Calculations on RbCuFeF₇ (space group P2₁, No. 4) with r2SCAN+U yield a net magnetic moment μ of 0.30 μB per atom.
With HSE, we obtain for LiAl3Sb2Te2 (space group F-43m) a calculated energy gap of 1.32 eV.
Calculations on K2Cd3Te4 (space group Ibam) with r2SCAN+rVV10 yield an atomic volume of 34.8 Å³ per atom.
With r2SCAN+rVV10, we obtain for Sr₃Ga₂O₅(OH)₂·2H₂O (space group C2, No. 5) (spin-paired calculation) a calculated direct band gap of 3.50 eV.
Calculations on AcAu₂ (space group C2/m, No. 12) (spin-paired calculation) with r²SCAN yield a calculated energy gap of 0.00 eV.
With r2SCAN+U with independent particles and HSE06's gap, we obtain for NaTi₂O₄ (space group P1, No. 1) (gap: HSE06, wavelength: 589, thickness: 500) an absorption coefficient at 589 nm of 13.70 per μm, a theoretical maximum solar cell efficiency for a film 500 nm thick of 27.5 % and an IPA optical dielectric constant of 4.75.
With LDA against the same mixture, we obtain for NaLiBe₂N₂ (space group Aea2, No. 41) (compare: mixture) a LDA energy relative to the mixture of competing phases of 34 meV atom⁻¹.
With r²SCAN, we obtain for MnFeSi (space group Pnma) (no spin) a formation energy from the elements of 0.13 eV atom⁻¹.